Within MACE-MPA-0 (machine-learned potential), tetragonal SrNiZnGe2 (space group I4mm) is found to have a G_VRH of 34.79 GPa, a VRH Young's modulus of 89.20 GPa, a second-order elastic constant C11 of 118.8 GPa, a second-order elastic constant C12 of 33.05 GPa, a second-order elastic constant C13 of 49.36 GPa and a second-order elastic constant C33 of 113.3 GPa.
Within LDA, orthorhombic TiZr3 (space group Pmm2) (remark: doubtful) is found to have a mean carrier speed at the Fermi energy of 2.460 10⁵ m/s.
trigonal Ta3MoSi2C2 (space group P3m1) was studied in PBEsol+DMFT, where its calculated band gap equals 0.0 eV.
In2TeS4 (space group C2/m) was studied in vdW-DF2, where its lowest zone-center optical phonon frequency (negative if imaginary) equals -72.04 1/cm.
Within PBEsol, rhombohedral Ag2SnGeCl6 (space group R3) is found to have a second-order elastic constant C33 of 14.76 GPa, a second-order elastic constant C44 of 2.59 GPa, a VRH Poisson's ratio of 0.442, a polycrystalline longitudinal sound velocity of 2.048 km s⁻¹, an aggregate shear-wave velocity VS of 0.662 km s⁻¹ and a ΘD (elastic) of 75.54 K.
CaMgAsBr (space group P4/nmm) was studied in optB88-vdW (remark: without LO-TO splitting), where its highest phonon wavenumber at q = 0 (without LO–TO splitting) equals 280 1/cm.
Within SevenNet-0 (machine-learned potential), trigonal InSnSb (space group P3m1) (-0.75% uniaxial strain along [0001]) (remark: without LO-TO splitting) is found to have a highest phonon wavenumber at q = 0 (without LO–TO splitting) of 103 1/cm.
trigonal ZrSn2S2Se4 (space group P3m1) (+1.2% uniaxial strain along [0001]) was studied in r2SCAN+D3(BJ), where its strain-induced change in total energy equals 0.303 meV atom⁻¹ and its uniaxial stress (tension positive) equals 0.325 GPa.
trigonal Zr4S3SeTe4 (space group P3m1) was studied in LDA, where its N(E) within ~0.4 eV of EF equals 0.362 states/eV per atom.
Within r²SCAN, trigonal ZnVF6 (space group P312) (remark: doubtful: the run may have ended in a false, metastable or unconverged electronic or spin state) is found to have a N(E) within ~0.2 eV of EF of 0.643 states/eV per atom.
Y4AsTe3 (space group Cmmm) was studied in r²SCAN, where its V/N equals 28 A^3/atom.
Within MS2, monoclinic BaPb2V6O18 (space group C2) (remark: doubtful: it includes the strain energy of another functional's geometry) is found to have an alloy formation enthalpy from the C222 parent compounds BaV2O6 and PbV2O6 of -0.867 meV atom⁻¹.
Within LDA, tetragonal Hf3ZrO8 (space group I-42m) (remark: doubtful: it includes the strain energy of another functional's geometry) is found to have a formation enthalpy of -3.9 eV atom⁻¹.
Within r2SCAN+D3(BJ), Sn2SiSe6 (space group R-3) (on the lattice of Sn2GeSe6) is found to have a calculated band gap of 0.8 eV.
monoclinic Cd4Hg2S3Se3 (space group Cm) was studied in PET-OMAD-S (machine-learned potential), where its G_VRH equals 14.84 GPa, its VRH Young's modulus equals 40.81 GPa, its maximum phonon frequency at Γ (simulation cell) equals 281.9 1/cm, its VRH Poisson's ratio equals 0.375, its polycrystalline longitudinal sound velocity equals 3.466 km s⁻¹ and its aggregate shear-wave velocity VS equals 1.552 km s⁻¹.
Within rVV10, Pb3Zn2Se5 (space group R3m) is found to have a direction-averaged hole mass mh (harmonic mean) of 0.543 mₑ.
monoclinic La8Se3S9 (space group Pm) was studied in N12, where its formation enthalpy equals -2.1 eV atom⁻¹.
Sr2RuGa (space group R3m) (-0.75% biaxial strain in the (0001) plane) was studied in M06-SX, where its calculated band gap equals 0.0 eV.
Within PBEsol, rhombohedral NbW2B6 (space group R-3m) is found to have a N(E) within ~0.4 eV of EF of 0.354 states/eV per atom.
orthorhombic BaHfS3 (space group Cmmm) was studied in M06, where its calculated band gap equals 2.5 eV.
Within optB88-vdW, rhombohedral AlSe (space group R3m) is found to have a V/N of 26 A^3/atom.
Within PBEsol, tetragonal Ba2Sr2Bi2O (space group I4/mmm) is found to have a formation enthalpy of -1.4 eV atom⁻¹.
monoclinic SrMgTi2SnO8 (space group Cm) was studied in PBEsol (remark: without LO-TO splitting), where its highest phonon wavenumber at q = 0 (without LO–TO splitting) equals 682 1/cm.
rhombohedral KRbCdSnCl6 (space group R3) was studied in HISS+SOC (remark: doubtful: the cell and its end members may not have kept one structure), where its alloy formation enthalpy from the R-3 parent compounds Rb2CdSnCl6 and K2CdSnCl6 equals 0.919 meV atom⁻¹.
monoclinic ZnCdP4 (space group Pc) (+3% shear strain between [010] and [001]) was studied in HISS, where its calculated minimum vertical band gap equals 2.757 eV.
rhombohedral CsBrF2 (space group R-3m) (-0.75% biaxial strain in the (0001) plane) was studied in r²SCAN, where its V/N equals 23 A^3/atom.
Within B3PW91, orthorhombic CsScTe2 (space group Ama2) is found to have a calculated band gap of 2.7 eV.
Within r²SCAN, A15 Ti3Pt (+2% biaxial strain in the (111) plane) is found to have a unit-cell parameter a of 5.052 Å, a crystallographic density Dx of 8.731 g/cm³, a nearest-neighbor distance averaged over all atoms of 2.589 Å, a minimum distance from Pt to its nearest neighbors of 2.776 Å, a maximum distance from Pt to its first-shell neighbors of 2.872 Å and an out-of-plane strain ε⊥ for the (111) orientation of -2.248 %. In experiments on unstrained Ti3Pt (A15, Pm-3n), a = 5.031 Å.
Within r²SCAN, trigonal CsRb2At3 (space group P-3m1) (+1% biaxial strain in the (0001) plane) is found to have a V/N of 58 A^3/atom.
hexagonal YTeH (space group P-6m2) was studied in PBEsol, where its lowest zone-center optical phonon frequency (negative if imaginary) equals 169.5 1/cm, its average high-frequency dielectric constant equals 11.41 and its mean long-wavelength refractive index equals 3.378.
Within PBEsol, monoclinic Mg2CdHgZnSe5 (space group Cm) is found to have a crystallographic density Dx of 5.208 g/cm³, a nearest-neighbor distance averaged over all atoms of 2.533 Å, a unit-cell parameter a of 13.89 Å, a unit-cell parameter b of 4.202 Å, a length of lattice vector c of 10.30 Å and a β (conventional cell) of 119.3 deg.
Within PBEsol, TiNb5W2Al4 (space group I4mm) (+1.2% shear strain between [110] and [001]) (remark: without LO-TO splitting) is found to have a highest phonon wavenumber at q = 0 (without LO–TO splitting) of 334 1/cm.